{"formula": "sapphire (Al2O3)", "case": "Ga–Ga defect pair (Ga_Al–Ga_Al), charge -1, spin 1/2, about C1 symmetry, nucleus: Al with 6 O at 1.80 to 1.99 Å, 3.72 Å from the atom with the most spin", "xc": "PBEsol on HSE06 geometries", "remark": "this charge is never the stable one; the isotropic part lacks core polarization", "isotropic hyperfine parameter a for ²⁷Al [MHz]": 20.0, "²⁷Al dipolar hyperfine coupling b (A_∥ = a_iso + 2b) [MHz]": 0.52}
{"formula": "hexagonal La2O3", "sg": "P-3m1", "case": "O–Si defect pair (O_i–Si_La), charge +2, spin 1/2, about Cs symmetry, nucleus: La with 7 O at 2.34 to 2.77 Å, 4.77 Å from the atom with the most spin", "xc": "HSE06 hybrid DFT", "local spin population from Voronoi analysis [electrons]": 0.001}